Calculated properties

According to rev-vdW-DF2//r²SCAN+rVV10, the reaction O-Ni(C5H5)* + HCOOH → O-Ni(O2CH)* + CpH (co-reactant's ligand exchange; following O-H* + NiCp2 → O-Ni(C5H5)* + CpH; the grafted Ni is bonded to one O of the surface) on α-cristobalite SiO₂(101) with 4.9 single Si-OH groups per nm² (cell cross-section 1.63 nm² parallel to the surface) (remark: not checked against measurements) has an adsorption energy before reaction (negative if bound) of -0.71 eV, a reaction energy (from the separated reactants to the separated products) of 1.16 eV, a reaction energy (from the separated reactants to the separated products, at the best site found) of 0.53 eV, a reaction energy (from the separated reactants to the adsorbed products, before desorption) of -0.84 eV and a desorption energy of the gaseous product of 2.00 eV.
At the r²SCAN on PBEsol geometries level, amorphous solid Ti₄₈W₁₂N₄₀ (structure obtained by quenching the liquid) (remark: a learned potential made the glass) shows a density of states at the Fermi level of 0.46 states/(eV atom).
At the r²SCAN+rVV10//rev-vdW-DF2 level, the reaction MoCl4* → MoCl3* + Cl* on Mo(321) precovered with 7.2 CH3 per nm² (1.11 nm² cell) (remark: the same calculation in rev-vdW-DF2 missed its lab check on clean surfaces' barriers; the saddle has no imaginary mode on a rigid slab; the layer rearranges into a higher form than its reference, and a lower one may exist; the search may have missed a lower arrangement of the layer) shows an energy of the transition state relative to the gas-phase reactant of -2.75 eV and an energy of the transition state less that on the clean surface, both relative to the gas of 3.41 eV.
According to PBEsol ΔSCF on r²SCAN+rVV10 geometries, a C atom (in C6H16N2Ti; bonded to 3 H and N; 2.3 Å above the adsorbate-free surface's top heavy atom) of the adsorbed product of the step O-H* + O-Ti(NEtMe)3* → (O)2Ti(NEtMe)2* + HNEtMe (earlier: Ti(NEtMe)4 binds at O-H and loses NEtMe as HNEtMe) on hydroxylated anatase TiO2(001), with 4.7 terminal OH per nm² (coverage 0.78 per nm²) (remark: its lab check passed, but had no case like this; the real surface's full reconstruction is left out; the product may have lower forms) has a core-level C 1s binding energy (from the vacuum level of the adsorbate-free surface, calibrated to one measured line) of 290.99 eV.
According to r²SCAN+rVV10, a hexagonal wurtzite Al₀.₆₇Sc₀.₃₃N(0001) slab between the Ti-terminated (111) surfaces of two TiN electrodes shorted together (8 cation planes thick, ordered alloy with zigzag chains of the rarer cation, rock-salt TiN strained to fit the film, single domain, with 1/3 F added for each outermost cation at its top interface, at the top electrode) (remark: this method missed its lab check; the electrode is strained by up to 5.6%; an interface reacted; a band edge is near the Fermi level in r2SCAN+rVV10, so carriers may spill into the film; includes any change in the interface's bonding) has a change in the electron barrier on polarization switching (pointing away from the electrode minus toward it) of -0.98 eV and an effective screening length of -0.038 Å.
According to rev-vdW-DF2//r²SCAN+rVV10, the reaction In(CH3)2* → InCH3* + CH3* (decomposition of an adsorbed fragment; the group's CH3 moves to a surface Si atom that is three or more bonds from its site, and its In atom bonds to a surface Si atom that is two bonds from its site) at the two atoms of one dimer (Si-In(CH3)2 and Si-CH3) on otherwise clean pseudomorphic Si₀.₅Ge₀.₅(001)-2×1 on Si (−2.0% in-plane strain) (cell cross-section 2.36 nm² parallel to the surface) (remark: r2SCAN+rVV10 missed its lab check on barriers; a state with two lone dangling bonds may have a lower, spin-polarized form; one random arrangement of the alloy) has an activation barrier (from the start of the path) of 0.13 eV and a reverse barrier of 1.16 eV.
According to DD-r²SCAN, the tin–yttrium complex (Sn_Hf–Y_Hf) in m-HfO₂ (ground-state configuration in each charge state) (remark: the supercell may bias an open shell's anisotropy; not checked against measurements) has a lowest principal value of the elastic dipole (positive if it expands the crystal) (charge 0) of 6.1 eV, a middle principal value of the elastic dipole (positive if it expands the crystal) (charge 0) of 13.9 eV and a highest principal value of the elastic dipole (positive if it expands the crystal) (charge 0) of 17.3 eV.
At the PBEsol on HSE06 geometries level, the oxygen–vacancy complex (O_N–V_B) in BN (F4̄3m) (charge +1, spin 3/2, about C3v symmetry, nucleus: N with 3 B at 1.53 Å, with the most spin, mean of 3 alike) (remark: a state with opposed spins is lower; not HSE06's ground state) shows an isotropic ¹⁴N hyperfine coupling a of 9.19 MHz, an axial ¹⁴N hyperfine coupling b (A∥ = a + 2b) of 9.78 MHz, a quadrupole coupling eQVzz/h of ¹⁴N of 1.70 MHz and a net spin on the atom (in its Voronoi cell) of 0.577 electrons.
At the rev-vdW-DF2 level, solid Ga(hfac)(Me)2 (disordered molecular solid treated as ordered, I41/a symmetry, primitive cell of 8 formula units, packing assumed from the corresponding indium compound) (remark: this method missed its lab check on differences between like compounds; probably too high, as the crystal has no thermal expansion or disorder) shows a sublimation entropy at 298 K and 1 bar of 221 J/(mol K).
According to PBEsol ΔSCF on r²SCAN+rVV10 geometries, a C atom (in C8H21N2Sn; bonded to 3 H and C; one of 3 alike) of the adsorbed product of the step O-H* + Sn(tBu)(NMe2)3 → O-Sn(tBu)(NMe2)2* + HNMe2 on hydroxylated wurtzite ZnO(0001) (5.6 bridging OH/nm²) (θ = 0.92 nm⁻²) (remark: not checked against measurements; the slab has an unscreened polarization field; the product may have lower forms) has a core-level C 1s binding-energy shift (relative to C bonded to 3 H and C in gaseous Sn(tBu)(NMe2)3) of -1.94 eV.
According to rev-vdW-DF2//r²SCAN+rVV10, m-WO₃(001), clean before modification, with 2.8 O nm⁻² converted to 2 F each (simulation cell with a 1.08 nm² cross-section parallel to the surface) has a shift of the vacuum level from the unmodified surface (against the potential deep in the slab) of 0.86 eV.
According to optB88-vdW//rev-vdW-DF2, the reaction SiHOC(CF3)(CHC(CF3)(O))* → SiOC(CF3)(CHC(CF3)(O))* + H* on Rh(100) (remark: not checked against measurements) has a reaction energy (each species adsorbed separately) of -0.32 eV.